Relaxed structures from a DFT study of these cases:
- an N dangling bond (backed by two Si) with added F near the interface of Si3N4 on the polar faces of GaN
- an N dangling bond (backed by two Si) near the interface of Si3N4 on the polar faces of GaN

They can include metastable forms and reference structures, such as a clean host or a free molecule. Learned potentials proposed many of the starting structures, and made any amorphous part.

A periodic cell (FGa75H20N146Si50), relaxed in r2SCAN:
292
Lattice="11.4786 0 0 -0.4415 11.4701 0 -0.2932 -0.2245 23.9293" pbc="T T T"
H 7.204 10.386 0.034
N 10.178 1.198 0.454
N 0.031 6.619 0.541
N 9.181 4.387 0.685
N 1.693 0.424 0.84
N 6.985 1.968 0.831
N 3.841 2.712 0.838
N 0.767 3.557 0.837
N 6.132 4.977 0.766
N 2.169 8.851 0.832
N 10.544 9.624 0.791
N 4.305 11.087 0.786
N 3.059 5.773 0.865
N 8.308 7.343 0.937
N 5.266 8.076 0.892
N 7.419 10.412 1.019
Ga 8.73 2.488 1.25
Ga 9.239 10.954 1.341
Ga 0.419 1.671 1.37
Ga 5.688 3.175 1.42
Ga 10.95 4.863 1.417
Ga 4.755 6.26 1.413
Ga 1.784 7.023 1.364
Ga 10.136 7.827 1.353
Ga 0.848 10.177 1.393
Ga 6.524 0.28 1.464
Ga 3.378 0.9 1.455
Ga 2.588 4.082 1.466
Ga 7.846 5.551 1.461
Ga 7.003 8.612 1.549
Ga 3.919 9.334 1.494
N 0.359 1.737 3.341
N 8.802 2.498 3.272
N 10.969 4.827 3.337
N 10.11 7.842 3.314
N 9.223 10.931 3.308
N 6.532 0.193 3.414
N 3.475 0.946 3.407
N 5.651 3.261 3.379
N 2.571 4 3.409
N 7.876 5.543 3.382
N 4.816 6.316 3.384
N 1.693 7.086 3.35
N 3.91 9.362 3.413
N 0.817 10.12 3.365
N 7.004 8.612 3.457
Ga 1.685 0.447 3.994
Ga 10.094 1.234 3.997
Ga 7.014 1.996 3.96
Ga 3.901 2.732 4.034
Ga 0.805 3.507 4
Ga 9.212 4.262 3.983
Ga 6.103 5.029 4.024
Ga 3.026 5.805 3.983
Ga -0.05 6.596 4.017
Ga 8.352 7.332 4.014
Ga 2.124 8.857 4.023
Ga 10.536 9.639 3.983
Ga 7.454 10.423 4.012
Ga 5.232 8.082 4.056
Ga 4.342 11.154 4.061
N 7.009 1.987 5.933
N 9.217 4.273 5.934
N 3.023 5.804 5.948
N 10.531 9.645 5.94
N 1.689 0.455 5.964
N 10.095 1.221 5.959
N 3.902 2.741 5.982
N 0.81 3.508 5.955
N 6.116 5.032 5.965
N -0.065 6.58 5.963
N 8.345 7.343 5.956
N 5.228 8.095 5.99
N 2.131 8.873 5.971
N 7.456 10.412 5.962
N 4.343 11.158 6.003
Ga 6.561 0.208 6.6
Ga 3.447 0.964 6.626
Ga 0.382 1.73 6.627
Ga 8.764 2.491 6.588
Ga 5.675 3.243 6.594
Ga 2.578 4.023 6.602
Ga 10.981 4.786 6.593
Ga 7.886 5.552 6.564
Ga 4.785 6.299 6.601
Ga 1.714 7.083 6.595
Ga 10.104 7.875 6.602
Ga 7.005 8.622 6.578
Ga 3.896 9.369 6.613
Ga 0.811 10.149 6.624
Ga 9.218 10.909 6.612
N 8.761 2.497 8.54
N 5.668 3.237 8.545
N 10.994 4.79 8.544
N 7.882 5.566 8.501
N 4.79 6.289 8.547
N 1.719 7.089 8.536
N 6.998 8.627 8.52
N 6.549 0.195 8.561
N 3.446 0.967 8.58
N 0.391 1.728 8.6
N 2.578 4.019 8.56
N 10.111 7.904 8.551
N 3.893 9.356 8.552
N 0.819 10.149 8.595
N 9.217 10.909 8.571
Ga 9.206 4.301 9.13
Ga -0.052 6.601 9.139
Ga 8.336 7.354 9.122
Ga 5.236 8.083 9.141
Ga 10.088 1.228 9.198
Ga 6.995 1.979 9.189
Ga 3.899 2.752 9.218
Ga 0.835 3.514 9.244
Ga 6.13 5.018 9.157
Ga 3.015 5.801 9.2
Ga 2.136 8.859 9.224
Ga 7.446 10.397 9.187
Ga 4.32 11.141 9.176
Ga 1.709 0.443 9.288
Ga 10.548 9.68 9.285
N 8.347 7.378 11.036
N 10.065 1.244 11.137
N 9.199 4.342 11.053
N 6.143 4.987 11.108
N 3.007 5.803 11.144
N -0.058 6.636 11.058
N 5.248 8.049 11.076
N 4.279 11.095 11.111
N 6.995 1.962 11.156
N 3.897 2.759 11.173
N 0.829 3.529 11.241
N 2.148 8.834 11.18
N 7.433 10.395 11.154
N 1.72 0.43 11.271
N 10.557 9.744 11.317
Ga 6.479 0.155 11.712
Ga 8.775 2.566 11.698
Ga 10.961 4.869 11.654
Ga 7.872 5.625 11.717
Ga 4.799 6.254 11.704
Ga 10.093 7.899 11.732
Ga 7 8.589 11.703
Ga 5.67 3.22 11.776
Ga 1.677 7.052 11.816
Ga 3.934 9.284 11.752
Ga 3.495 0.966 11.862
Ga 0.352 1.713 11.856
Ga 2.604 4.054 11.924
Ga 9.129 11.001 11.869
Ga 0.931 10.104 12.012
H 3.787 1.125 13.445
H 0.205 1.522 13.392
N 6.104 -0.018 13.541
N 8.944 2.951 13.55
N 10.793 5.201 13.586
N 8.083 5.779 13.634
N 5.015 6.103 13.6
N 9.999 7.822 13.629
N 6.985 8.284 13.592
N 1.404 7.125 13.738
N 4.061 8.681 13.743
N 2.95 4.278 13.797
N 9.027 -0.011 13.931
N 5.578 3.133 13.861
H -0.015 4.536 14.005
N 1.567 9.812 13.957
H 6.55 3.379 14.087
Si 9.149 4.573 14.081
Si 8.402 7.422 14.15
H 4.264 9.618 14.125
Si 5.498 7.611 14.195
Si -0.216 6.838 14.263
H 0.447 2.659 14.45
Si 4.557 4.649 14.352
Si 2.385 8.334 14.479
H 9.325 10.963 14.481
Si 5.588 1.317 14.562
Si 6.96 11.167 14.614
Si 8.833 1.711 14.708
N 0.55 3.399 15.15
N 7.251 1.367 15.269
Si 2.174 3.904 15.264
Si 0.894 10.592 15.251
N 1.519 0.8 15.498
N 9.202 4.326 15.748
N 10.669 10.637 15.68
N 3.363 2.732 15.84
N 4.65 0.442 15.892
N 10.097 1.832 15.903
N 5.697 7.646 15.907
N 8.471 7.863 15.857
N 6.589 10.17 15.926
N -0.383 6.792 16.012
N 4.71 4.828 16.082
Si 10.612 3.456 16.172
N 2.805 8.039 16.166
Si -0.103 0.801 16.277
Si 3.02 1.168 16.271
H 9.047 5.118 16.357
N 1.955 5.252 16.399
Si 7.04 8.588 16.447
Si 9.811 7.588 16.895
Si 4.375 7.924 16.898
N 1.292 10.025 16.894
Si 5.271 10.857 16.916
H 6.412 2.031 17.027
Si 4.537 3.332 16.967
Si 3.452 5.387 17.202
Si 0.501 5.753 17.151
Si -0.359 10.196 17.302
N 4.249 9.572 17.532
N 11.076 4.214 17.607
Si 2.512 9.163 17.602
N 5.689 2.336 17.685
H 6.815 6.039 17.808
N 2.601 1.344 17.922
N 10.311 8.911 17.946
N -0.132 0.318 18
N 9.399 6.437 18.084
N 4.062 6.696 18.098
N 6.855 0.11 18.177
N 3.505 3.991 18.194
N 7.088 8.771 18.16
H 2.063 0.6 18.34
N 0.6 6.749 18.589
H 8.708 2.144 18.752
Si 7.926 5.981 18.771
Si 2.665 2.726 18.927
Si 7.381 10.364 18.899
Si 10.063 3.886 19.041
Si 5.913 1.276 19.133
N 9.661 2.209 19.096
N 8.351 4.422 19.326
N 2.106 8.847 19.337
Si 10.375 0.688 19.412
Si 10.56 6.514 19.373
N 8.995 10.672 19.493
Si 10.11 9.292 19.648
Si 6.506 8.118 19.716
Si 4.267 6.291 19.825
N 1.283 3.029 19.944
Si 1.597 7.266 19.942
N 4.984 -0.062 19.956
N 3.771 2.308 20.146
N 10.923 4.978 20.072
N 5.406 4.936 20.176
N 7.49 6.836 20.23
N 6.34 2.535 20.293
N 2.559 5.862 20.269
N 9.88 7.768 20.33
N 4.894 7.934 20.266
N 6.667 9.739 20.343
Si 7.094 4.063 20.423
N 2.148 0.313 20.503
Si 1.117 4.65 20.604
N -0.029 9.881 20.607
Si 1.716 10.062 20.584
Si 4.863 3.395 20.736
Si 3.78 0.742 20.8
Si 4.773 9.73 20.802
Si 1.144 1.604 21.039
F 7.885 0.885 21.121
N 11.009 0.946 21.125
H -0.387 10.706 21.109
Si 8.681 7.306 21.473
H 0.156 8.225 21.531
N 0.695 7.359 21.564
N 3.135 9.871 21.677
Si 7.229 9.953 21.977
N 8.53 0.094 22.193
N 7.36 4.292 22.165
N 0.775 4.817 22.317
N 4.513 3.64 22.409
N 9.551 5.983 22.357
N 8.137 8.607 22.392
N 5.516 10.1 22.42
N 4.084 0.929 22.478
Si 9.879 1.225 22.549
N 1.685 2.296 22.531
N 10.13 3.003 22.537
H 5.504 6.116 22.574
Si -0.165 6.221 22.648
Si 8.966 4.363 22.836
Si 5.787 4.715 22.944
Si 3.439 2.401 23.043
Si 0.394 3.342 23.044
Si 4.048 10.817 22.965
H 1.933 8.627 23.739
H 10.193 9.389 23.699
H 5.009 7.907 23.802
H 7.96 7.295 23.854

A periodic cell (FGa75H20N146Si50, charge +1, net moment 1 μB), relaxed in HSE06:
292
Lattice="11.4786 0 0 -0.4415 11.4701 0 -0.2932 -0.2245 23.9293" pbc="T T T"
H 7.224 10.316 0.01
N 10.149 1.241 0.438
N 0.031 6.635 0.532
N 9.187 4.406 0.676
N 1.684 0.434 0.845
N 3.832 2.719 0.831
N 0.76 3.57 0.828
N 6.132 4.99 0.751
N 2.163 8.863 0.828
N 10.535 9.643 0.782
N 4.307 11.09 0.771
N 3.057 5.782 0.875
N 8.308 7.358 0.919
N 5.266 8.09 0.891
N 7.416 10.414 0.994
N 6.991 1.994 1.079
Ga 8.848 2.535 1.277
Ga 10.137 7.844 1.348
Ga 9.234 10.971 1.324
Ga 0.416 1.686 1.362
Ga 10.963 4.894 1.41
Ga 4.748 6.281 1.414
Ga 1.779 7.035 1.364
Ga 0.838 10.185 1.393
Ga 6.489 0.184 1.501
Ga 3.368 0.903 1.454
Ga 5.596 3.266 1.456
Ga 2.568 4.096 1.466
Ga 7.848 5.568 1.455
Ga 3.906 9.332 1.494
Ga 7.004 8.612 1.555
N 0.35 1.746 3.332
N 8.791 2.508 3.264
N 10.965 4.835 3.329
N 1.69 7.092 3.347
N 10.105 7.849 3.307
N 9.216 10.941 3.295
N 6.528 0.198 3.419
N 3.474 0.951 3.4
N 5.648 3.267 3.383
N 2.567 4.003 3.404
N 7.873 5.553 3.373
N 4.816 6.321 3.38
N 3.907 9.368 3.409
N 0.813 10.127 3.36
N 7.002 8.618 3.456
Ga 1.678 0.452 3.992
Ga 10.095 1.233 4.001
Ga 7.008 2.001 3.987
Ga 3.884 2.733 4.045
Ga 0.799 3.514 4.002
Ga 9.212 4.282 3.988
Ga 6.104 5.048 4.034
Ga 3.022 5.811 3.985
Ga -0.053 6.605 4.019
Ga 8.352 7.34 4.019
Ga 2.118 8.862 4.026
Ga 10.531 9.646 3.981
Ga 7.462 10.421 4.024
Ga 5.228 8.088 4.061
Ga 4.327 11.155 4.074
N 7.006 1.989 5.935
N 9.213 4.275 5.929
N 3.021 5.806 5.944
N 10.526 9.649 5.934
N 1.686 0.459 5.958
N 10.09 1.225 5.953
N 3.9 2.743 5.982
N 0.807 3.512 5.951
N 6.114 5.034 5.964
N -0.068 6.583 5.959
N 8.341 7.345 5.954
N 5.226 8.097 5.989
N 2.129 8.876 5.968
N 7.453 10.415 5.963
N 4.34 11.16 6.004
Ga 6.557 0.207 6.611
Ga 3.442 0.965 6.633
Ga 0.379 1.733 6.628
Ga 8.764 2.495 6.595
Ga 5.67 3.247 6.603
Ga 2.574 4.027 6.606
Ga 10.979 4.79 6.595
Ga 7.885 5.555 6.571
Ga 4.781 6.302 6.606
Ga 1.711 7.086 6.597
Ga 10.102 7.878 6.606
Ga 7.002 8.623 6.585
Ga 3.892 9.369 6.62
Ga 0.807 10.151 6.625
Ga 9.216 10.911 6.619
N 8.759 2.496 8.539
N 5.667 3.236 8.545
N 10.991 4.79 8.541
N 7.88 5.564 8.502
N 4.788 6.288 8.547
N 1.717 7.087 8.534
N 6.997 8.626 8.523
N 6.548 0.194 8.563
N 3.446 0.965 8.579
N 0.388 1.727 8.594
N 2.577 4.018 8.558
N 10.108 7.903 8.55
N 3.892 9.355 8.553
N 0.816 10.147 8.59
N 9.214 10.909 8.572
Ga 9.206 4.3 9.134
Ga -0.054 6.6 9.142
Ga 8.335 7.353 9.126
Ga 5.234 8.08 9.147
Ga 10.087 1.227 9.199
Ga 6.993 1.978 9.194
Ga 3.896 2.75 9.222
Ga 0.833 3.514 9.244
Ga 6.128 5.017 9.163
Ga 3.013 5.799 9.204
Ga 2.133 8.857 9.225
Ga 7.444 10.396 9.195
Ga 4.318 11.139 9.183
Ga 1.706 0.44 9.286
Ga 10.546 9.678 9.289
N 8.345 7.373 11.038
N 10.065 1.24 11.136
N 9.2 4.336 11.054
N 6.143 4.979 11.109
N 3.006 5.8 11.146
N -0.059 6.631 11.059
N 5.247 8.041 11.08
N 4.281 11.087 11.115
N 6.994 1.959 11.157
N 3.897 2.753 11.172
N 0.83 3.526 11.236
N 2.146 8.829 11.179
N 7.431 10.391 11.16
N 1.719 0.424 11.262
N 10.554 9.739 11.317
Ga 6.478 0.154 11.718
Ga 8.775 2.561 11.701
Ga 10.962 4.864 11.655
Ga 7.873 5.618 11.718
Ga 4.799 6.245 11.709
Ga 10.092 7.893 11.734
Ga 7 8.582 11.708
Ga 0.355 1.71 11.847
Ga 5.667 3.213 11.777
Ga 1.675 7.048 11.817
Ga 3.932 9.275 11.751
Ga 3.491 0.958 11.863
Ga 2.607 4.05 11.924
Ga 9.129 10.998 11.866
Ga 0.93 10.101 12.007
H 3.751 1.109 13.446
H 0.216 1.515 13.391
N 6.11 0.004 13.551
N 8.949 2.944 13.552
N 10.8 5.191 13.587
N 8.088 5.764 13.631
N 5.019 6.084 13.603
N 9.997 7.807 13.629
N 6.984 8.267 13.596
N 1.4 7.124 13.739
N 4.059 8.666 13.742
N 2.953 4.268 13.801
N 9.029 -0.007 13.938
N 5.579 3.12 13.872
H -0.012 4.528 14.008
N 1.569 9.807 13.959
H 6.549 3.372 14.092
Si 9.159 4.565 14.079
Si 8.402 7.404 14.147
H 4.267 9.599 14.126
Si 5.496 7.593 14.192
Si -0.218 6.828 14.262
Si 4.556 4.633 14.359
H 0.458 2.65 14.461
Si 2.384 8.329 14.479
H 9.325 10.968 14.486
Si 5.611 1.328 14.582
Si 6.964 11.174 14.62
Si 8.843 1.71 14.715
N 0.56 3.39 15.158
N 7.264 1.366 15.288
Si 2.182 3.901 15.271
Si 0.903 10.59 15.253
N 1.529 0.796 15.513
N 9.213 4.318 15.745
N 10.68 10.64 15.677
N 4.663 0.455 15.902
N 10.107 1.83 15.91
N 3.372 2.733 15.85
N 5.696 7.636 15.903
N 8.471 7.846 15.854
N 6.592 10.165 15.923
N -0.386 6.778 16.012
N 4.708 4.82 16.09
Si 10.621 3.453 16.17
N 2.808 8.035 16.17
Si -0.092 0.798 16.277
Si 3.03 1.17 16.28
H 9.054 5.106 16.356
N 1.954 5.243 16.406
Si 7.04 8.577 16.427
Si 9.809 7.574 16.891
Si 4.38 7.919 16.896
N 1.293 10.02 16.895
Si 5.276 10.854 16.91
Si 4.54 3.329 16.981
H 6.412 2.03 17.051
Si 0.497 5.744 17.15
Si 3.45 5.382 17.201
Si -0.358 10.189 17.294
N 4.252 9.568 17.525
N 11.074 4.206 17.613
Si 2.518 9.156 17.591
N 5.692 2.336 17.711
H 6.814 6.037 17.832
N 2.602 1.345 17.93
N 10.303 8.908 17.935
N -0.14 0.304 18.002
N 9.406 6.425 18.086
N 4.067 6.689 18.098
N 7.092 8.756 18.144
N 6.856 0.105 18.171
N 3.512 3.994 18.208
H 2.052 0.606 18.336
N 0.607 6.742 18.585
H 8.751 2.137 18.679
Si 7.936 5.979 18.783
Si 2.68 2.722 18.936
Si 7.376 10.346 18.87
Si 10.072 3.883 19.047
Si 5.921 1.266 19.14
N 9.658 2.201 19.13
N 8.365 4.419 19.336
N 2.119 8.84 19.331
Si 10.373 0.675 19.41
Si 10.572 6.507 19.368
N 8.981 10.664 19.516
Si 10.116 9.288 19.633
Si 6.501 8.104 19.696
Si 4.275 6.267 19.814
Si 1.608 7.26 19.929
N 4.991 -0.073 19.955
N 1.302 3.025 19.961
N 3.802 2.293 20.142
N 10.936 4.974 20.076
N 5.429 4.902 20.187
N 7.499 6.843 20.236
N 6.397 2.481 20.342
N 2.566 5.853 20.266
N 9.899 7.766 20.317
N 4.897 7.914 20.262
N 6.638 9.731 20.303
Si 7.114 4.041 20.426
N 2.153 0.31 20.509
Si 1.132 4.656 20.601
N -0.018 9.882 20.583
Si 1.725 10.054 20.568
Si 4.903 3.356 20.749
Si 3.786 0.727 20.798
Si 4.781 9.723 20.782
Si 1.152 1.6 21.043
N 11.011 0.93 21.136
H -0.374 10.691 21.102
Si 8.693 7.344 21.453
N 0.702 7.361 21.546
H 0.157 8.22 21.494
N 3.149 9.876 21.665
Si 7.238 10.014 21.901
N 8.435 0.234 22.089
N 7.367 4.298 22.171
N 0.786 4.83 22.315
N 8.19 8.698 22.328
N 4.538 3.618 22.418
N 9.551 6.013 22.355
N 5.535 10.118 22.399
N 4.087 0.929 22.48
Si 9.864 1.274 22.486
N 1.686 2.3 22.535
N 10.135 3.034 22.519
H 5.49 6.129 22.561
Si -0.16 6.233 22.631
F 7.433 1.042 22.752
Si 8.975 4.394 22.823
Si 5.789 4.729 22.92
Si 4.057 10.814 22.94
Si 3.432 2.402 23.032
Si 0.397 3.358 23.034
H 1.924 8.636 23.737
H 10.177 9.401 23.693
H 7.967 7.297 23.839
H 5.009 7.919 23.803

A periodic cell (FGa75H20N146Si50), relaxed in HSE06:
292
Lattice="11.4786 0 0 -0.4415 11.4701 0 -0.2932 -0.2245 23.9293" pbc="T T T"
H 7.198 10.362 0.018
N 10.144 1.237 0.436
N 0.028 6.633 0.534
N 9.181 4.407 0.68
N 3.83 2.723 0.84
N 0.759 3.569 0.831
N 6.125 4.995 0.764
N 2.16 8.865 0.84
N 10.532 9.643 0.791
N 4.303 11.091 0.776
N 1.678 0.439 0.859
N 3.052 5.783 0.888
N 8.302 7.364 0.927
N 5.26 8.09 0.899
N 6.961 2.005 1.001
N 7.406 10.426 1.003
Ga 8.728 2.513 1.269
Ga 9.223 10.979 1.32
Ga 0.395 1.687 1.363
Ga 10.947 4.879 1.412
Ga 4.749 6.275 1.419
Ga 1.776 7.036 1.369
Ga 10.131 7.844 1.35
Ga 0.835 10.189 1.399
Ga 6.513 0.281 1.485
Ga 3.371 0.908 1.455
Ga 5.654 3.215 1.459
Ga 2.575 4.09 1.469
Ga 7.842 5.568 1.457
Ga 3.911 9.345 1.499
Ga 6.998 8.63 1.554
N 0.349 1.748 3.339
N 8.807 2.517 3.291
N 10.963 4.841 3.334
N 10.103 7.852 3.313
N 9.213 10.945 3.3
N 6.523 0.19 3.432
N 3.47 0.955 3.407
N 5.628 3.288 3.412
N 2.559 4.008 3.412
N 7.87 5.556 3.38
N 4.81 6.33 3.39
N 1.685 7.097 3.355
N 3.902 9.372 3.417
N 0.809 10.129 3.369
N 7 8.621 3.459
Ga 7.004 2.009 3.939
Ga 1.677 0.458 3.988
Ga 10.088 1.243 4.001
Ga 3.885 2.742 4.046
Ga 0.793 3.517 4
Ga 9.209 4.278 3.989
Ga 6.097 5.049 4.037
Ga 3.019 5.813 3.982
Ga -0.057 6.607 4.018
Ga 8.347 7.341 4.016
Ga 2.116 8.867 4.026
Ga 10.524 9.653 3.979
Ga 7.451 10.431 4.018
Ga 5.226 8.095 4.06
Ga 4.333 11.162 4.07
N 7.003 1.993 5.927
N 9.212 4.283 5.94
N 3.018 5.81 5.949
N 10.524 9.651 5.939
N 1.683 0.461 5.962
N 10.09 1.225 5.963
N 3.893 2.746 5.992
N 0.803 3.515 5.956
N 6.113 5.043 5.975
N -0.07 6.586 5.965
N 8.34 7.349 5.958
N 5.224 8.102 5.994
N 2.126 8.879 5.974
N 7.453 10.416 5.968
N 4.335 11.163 6.011
Ga 6.557 0.216 6.597
Ga 3.439 0.968 6.63
Ga 0.376 1.735 6.626
Ga 8.756 2.497 6.583
Ga 5.671 3.247 6.59
Ga 2.571 4.029 6.604
Ga 10.976 4.793 6.595
Ga 7.883 5.559 6.571
Ga 4.779 6.306 6.604
Ga 1.708 7.088 6.595
Ga 10.099 7.881 6.602
Ga 7.001 8.628 6.582
Ga 3.891 9.374 6.617
Ga 0.805 10.155 6.621
Ga 9.213 10.914 6.616
N 8.757 2.499 8.538
N 5.665 3.239 8.544
N 10.991 4.792 8.546
N 7.88 5.568 8.507
N 1.715 7.09 8.537
N 6.995 8.628 8.525
N 6.547 0.196 8.562
N 3.443 0.967 8.584
N 0.388 1.73 8.599
N 2.575 4.022 8.562
N 4.786 6.291 8.551
N 10.107 7.905 8.553
N 3.891 9.357 8.556
N 0.814 10.15 8.593
N 9.213 10.91 8.575
Ga 9.204 4.301 9.13
Ga -0.056 6.602 9.14
Ga 8.333 7.356 9.125
Ga 5.233 8.083 9.145
Ga 10.084 1.23 9.194
Ga 6.991 1.981 9.187
Ga 3.896 2.752 9.216
Ga 0.832 3.516 9.242
Ga 6.127 5.018 9.157
Ga 3.011 5.802 9.201
Ga 2.132 8.86 9.222
Ga 7.441 10.399 9.189
Ga 4.319 11.142 9.178
Ga 1.705 0.443 9.284
Ga 10.545 9.68 9.285
N 8.345 7.374 11.04
N 10.064 1.242 11.134
N 9.2 4.337 11.054
N 6.143 4.981 11.109
N 3.006 5.802 11.147
N -0.059 6.633 11.06
N 5.248 8.043 11.081
N 4.281 11.088 11.114
N 6.994 1.96 11.156
N 3.897 2.755 11.171
N 0.83 3.527 11.238
N 2.146 8.831 11.18
N 7.43 10.392 11.16
N 1.718 0.425 11.265
N 10.555 9.74 11.319
Ga 6.478 0.155 11.715
Ga 8.774 2.561 11.698
Ga 10.962 4.865 11.652
Ga 7.873 5.619 11.716
Ga 4.799 6.246 11.707
Ga 10.092 7.894 11.733
Ga 7 8.583 11.706
Ga 3.932 9.277 11.749
Ga 0.353 1.711 11.846
Ga 5.668 3.214 11.773
Ga 1.675 7.05 11.816
Ga 3.493 0.96 11.859
Ga 2.607 4.051 11.922
Ga 9.129 10.999 11.862
Ga 0.93 10.102 12.007
H 3.757 1.111 13.445
H 0.211 1.515 13.389
N 6.112 0.002 13.549
N 8.95 2.943 13.55
N 10.801 5.189 13.586
N 8.089 5.763 13.631
N 5.019 6.084 13.602
N 9.998 7.805 13.629
N 6.986 8.265 13.595
N 1.401 7.123 13.739
N 4.06 8.665 13.742
N 2.954 4.267 13.799
N 9.03 -0.008 13.938
N 5.58 3.119 13.87
H -0.011 4.526 14.006
N 1.571 9.806 13.959
H 6.55 3.371 14.089
Si 9.161 4.563 14.078
Si 8.404 7.403 14.148
H 4.268 9.598 14.127
Si 5.498 7.593 14.192
Si -0.216 6.826 14.261
Si 4.557 4.632 14.357
H 0.46 2.647 14.46
Si 2.386 8.328 14.48
H 9.326 10.967 14.485
Si 5.608 1.326 14.58
Si 6.965 11.173 14.62
Si 8.844 1.708 14.713
N 0.562 3.389 15.155
N 7.264 1.366 15.285
Si 2.183 3.899 15.27
Si 0.905 10.587 15.255
N 1.53 0.794 15.51
N 9.215 4.315 15.743
N 10.682 10.637 15.678
N 3.374 2.729 15.844
N 4.664 0.451 15.9
N 10.11 1.827 15.907
N 5.697 7.635 15.902
N 8.473 7.844 15.854
N 6.594 10.164 15.922
N -0.384 6.774 16.01
N 4.709 4.818 16.088
Si 10.623 3.45 16.169
N 2.81 8.032 16.169
Si -0.09 0.794 16.28
Si 3.03 1.167 16.278
H 9.058 5.102 16.356
N 1.956 5.242 16.403
Si 7.042 8.576 16.429
Si 9.812 7.571 16.892
Si 4.382 7.917 16.897
N 1.296 10.017 16.894
Si 5.28 10.854 16.915
Si 4.54 3.326 16.979
H 6.415 2.029 17.051
Si 3.452 5.38 17.202
Si 0.499 5.74 17.15
Si -0.355 10.187 17.296
N 4.253 9.566 17.521
N 11.077 4.201 17.611
Si 2.519 9.153 17.595
N 5.691 2.333 17.706
H 6.825 6.03 17.823
N 2.601 1.344 17.924
N 10.311 8.901 17.933
N -0.135 0.302 18.002
N 9.412 6.419 18.083
N 4.069 6.686 18.097
N 7.092 8.755 18.143
N 6.855 0.104 18.173
N 3.51 3.99 18.201
H 2.059 0.602 18.338
N 0.612 6.739 18.581
H 8.74 2.134 18.715
Si 7.941 5.973 18.781
Si 2.688 2.716 18.938
Si 7.378 10.345 18.875
Si 10.075 3.877 19.049
Si 5.914 1.268 19.146
N 9.665 2.196 19.127
N 8.37 4.415 19.336
N 2.122 8.835 19.33
Si 10.38 0.671 19.419
Si 10.578 6.501 19.369
N 8.99 10.657 19.5
Si 10.12 9.281 19.632
Si 6.505 8.101 19.699
Si 4.281 6.263 19.818
Si 1.611 7.255 19.931
N 4.996 -0.08 19.955
N 1.316 3.022 19.965
N 3.827 2.279 20.121
N 10.945 4.968 20.071
N 5.431 4.897 20.174
N 7.504 6.837 20.23
N 6.404 2.485 20.336
N 2.57 5.85 20.265
N 9.902 7.759 20.313
N 4.901 7.91 20.261
N 6.646 9.724 20.306
Si 7.117 4.044 20.432
N 2.158 0.307 20.502
Si 1.139 4.649 20.608
N -0.013 9.877 20.579
Si 1.733 10.052 20.571
Si 3.791 0.719 20.802
Si 4.908 3.354 20.752
Si 4.788 9.723 20.792
Si 1.157 1.595 21.049
N 11.021 0.924 21.135
H -0.368 10.69 21.095
Si 8.698 7.33 21.455
N 0.703 7.353 21.543
H 0.159 8.213 21.493
N 3.156 9.877 21.665
Si 7.252 10.006 21.908
N 8.467 0.202 22.056
N 7.367 4.303 22.169
N 0.787 4.824 22.318
N 9.555 6.002 22.35
N 8.196 8.682 22.325
N 4.53 3.621 22.411
N 5.542 10.115 22.399
N 4.083 0.928 22.478
Si 9.864 1.257 22.503
N 1.689 2.297 22.536
N 10.137 3.024 22.516
F 7.458 1.05 22.634
H 5.49 6.109 22.557
Si -0.16 6.225 22.638
Si 8.972 4.381 22.835
Si 5.79 4.715 22.941
Si 3.441 2.399 23.047
Si 0.395 3.349 23.039
Si 4.069 10.821 22.956
H 1.924 8.642 23.75
H 10.177 9.403 23.702
H 7.962 7.3 23.846
H 5.002 7.918 23.811
